Simulation summary

Task: estimate the r2SCAN result for the (001) surface of Cu2BeSiSe4 (I-42m) (ending in half a plane of Cu over 2 Se, from the bulk band edges).
Answer: CBM depth below vacuum 3.41 eV

Q: What does r2SCAN give for a (10-14) slab of BaAl2O(BO3)2 (R32) (AlO termination above O, from the bulk band edges)?
A: The CBM depth below vacuum is 1.21 eV.

Task: estimate the HSE06 result for the (0001) surface of CaNi(CO3)2 (R-3) (ending in half a plane of Ni over CO3, from the bulk band edges).
Answer: CBM depth below vacuum 2.30 eV

Task: estimate the HSE06 result for a (10-1) slab of Pb2Ti4O9F2 (C2/m) (Pb termination above O, from the bulk band edges).
Answer: CBM depth below vacuum 2.77 eV